At the optB88-vdW level, BrF3Ge (Cmc21, orthorhombic) (at 3 GPa) shows a mean atomic volume of 17.1 Å³ per atom.
According to DFT-HSE06, BaGa2HgZn (Imm2, orthorhombic) has a mean atomic volume of 24.0 Å³ per atom.
At the r²SCAN+SOC level, Al4IrPt3Sr2 (P-4m2, tetragonal) shows a computed bandgap of 0.00 eV.
According to LAK, Ti2CrN3 (I4/mmm) has a magnetic moment per atom of 0.35 Bohr magnetons per atom.
At the r²SCAN+D3(BJ) level, In3Se4 (R-3m, rhombohedral) (-2.4% uniaxial strain along [1-100]) shows a computed bandgap of 0.00 eV. In experiments on In3Se4 (phase not stated), the optical gap is 0.55 eV (approximate, self-doped n-type).
According to DFT-PBEsol, Ru4IrPdGe2 (P-4m2) (on the lattice of Fe4IrPdGe2) has an average distance from each atom to its closest neighbor of 2.553 Å and a mean bond length between the Ru site and its 12 nearest neighbours of 2.623 Å.
According to DFT-PBEsol, Ag2As2CuFr3 (C2/m, monoclinic) (remark: doubtful) has a mean clamped-ion dielectric constant of 7.931 and a directionally averaged long-wavelength refractive index of 2.816.
At the RPA@r²SCAN level, AlB2N2P (Imm2, orthorhombic) shows a ΔEf of -0.60 eV atom⁻¹.
According to PBEsol+SOC, PuRh2Si2 (I4/mmm, tetragonal) (+1% biaxial strain in the (100) plane) (remark: not the ground state) has a magnetic moment per atom of 0.96 Bohr magnetons per atom.
According to HSE12, Au2S4W (I-42m, tetragonal) has a computed Eg (direct) of 2.147 eV.
According to HSE06+D3, xenon (P63/mmc, hexagonal) has a computed Eg (direct) of 7.382 eV, a direction-averaged hole mass mh (harmonic mean) of 2.186 m0, a Hill-averaged shear modulus GH of 0.88 GPa, a polycrystalline Young's modulus (Hill) of 2.25 GPa, a second-order elastic constant C11 of 2.96 GPa and a second-order elastic constant C12 of 1.28 GPa. When Xe (solid, Fm-3m) is measured, the band gap is 9.27 eV.
According to DFT-r2SCAN, RuPt (P4/mmm) (+3.38% shear strain between [001] and [100]) has a minimum optical phonon frequency ω_min at the Γ point (imaginary modes negative) of 146.9 cm-1.
At the SevenNet-0 (machine-learned potential) level, MgSe2Zn (R3m, rhombohedral) shows a mean atomic volume of 25.3 Å³ per atom.
According to DFT-HSE06, Rb2InBiBr6 (Fm-3m) has a ΔEf of -1.27 eV atom⁻¹.
At the DFT-PBEsol level, Cs4Pb4I3Cl9 (Pm) (+1% biaxial strain in the (100) plane) shows a direction-averaged hole mass mh (harmonic mean) of 1.706 m0, an energy relative to the unstrained structure of 0.367 meV/atom and an average in-plane stress (σxx + σyy)/2 (tensile > 0) of 0.192 GPa.
At the rev-vdW-DF2 level, Cl7FeS (P1, triclinic) (remark: doubtful) shows a direction-averaged hole mass mh (harmonic mean) of 2.551 m0.
At the mBEEF level, CH3F2NOS (P-1, triclinic) (at 2 GPa) (remark: doubtful) shows a direction-averaged hole mass mh (harmonic mean) of 5.455 m0.
According to r²SCAN+D3(BJ), Mo2S7Ta2Te (P3m1, trigonal) (-0.5% uniaxial strain along [1-100]) has a lattice parameter a of 3.279 Å, a unit cell dimension c of 25.00 Å, a mass per unit volume of 6.440 g/cm^3, an average distance from each atom to its closest neighbor of 2.458 Å, a minimum first-shell coordination distance d_min of Mo of 2.401 Å and a longest Mo bond length in the first coordination shell of 2.702 Å.
According to DFT-PBEsol, C2Br3N (Cmc21) (at 3 GPa) has a computed Eg (direct) of 2.519 eV.
According to mBEEF, Os2PuSn2 (I4/mmm, tetragonal) has a density of states within about 0.2 eV of the Fermi energy of 1.647 states/eV per atom, a near-EF spin polarization of 55.64 % and a highest spin magnetic moment among all atomic sites of 5.449 μ_B.
At the DFT-r2SCAN level, Ge4Ir5Ni2 (P3m1, trigonal) shows a computed bandgap of 0.00 eV.
According to HSE06+D3(BJ), vanadium trifluoride (C2/m, monoclinic) has a highest spin magnetic moment among all atomic sites of 1.640 μ_B.
At the rev-vdW-DF2 level, PtSSe (Pm, monoclinic) (Pm order with 50% unlike pairs) shows a mean atomic volume of 20.4 Å³ per atom.
At the DFT-PBEsol level, LuGe3 (Cmcm) shows a ΔEf of -0.47 eV atom⁻¹.